DFT results

compound; symmetry; method; average distance from the P site to its 5 nearest neighbors [Å]
In4BaP2; #12; r2SCAN; 2.790